Computed values

MACE-MPA-0 (machine-learned potential) gives AlBN2 (space group P-4m2) (-1% biaxial strain in the (110) plane) a volume of 8 Å³/atom.